Computed values

Task: estimate the r²SCAN with HSE06 band edges result for interstitial hydrogen (H_i) in Cu2Ga2TeS3 [C2] (growth conditions giving the lowest defect formation energy) (remark: further charges may be stable).
Answer: formation energy with Fermi level at valence band top (charge +1) 0.92 eV, formation energy with Fermi level at valence band top (charge 0) 1.93 eV and formation energy with Fermi level at valence band top (charge -1) 2.88 eV

Task: estimate the hybrid DFT (HSE06) result for the vacancy–calcium complex (v_Y–Ca_Y) in cubic yttrium oxide.
Answer: net spin moment (charge -3) 1 μB

Task: estimate the DFT (r2SCAN) result for the (10-1) surface of Ca3Si2P4 [P21/c] (ending in Si over SiP, from the bulk band edges).
Answer: ionization energy 4.25 eV

Q: What does r²SCAN with HSE06 band edges give for a sulfur dopant on a chlorine site (S_Cl) in BaSbO2Cl [Cmcm]?
A: The zero phonon line (electron capture at charge 0) is 2.73 eV, the relaxation energy (electron capture at charge 0) is 0.80 eV, the mean phonon energy (electron capture at charge 0) is 38 meV, the lower bound on the Huang Rhys factor (electron capture at charge 0) is 21.1, the classical barrier to nonradiative capture (electron capture at charge 0) is 1.16 eV and the emission peak if radiative (electron capture at charge 0) is 1.93 eV.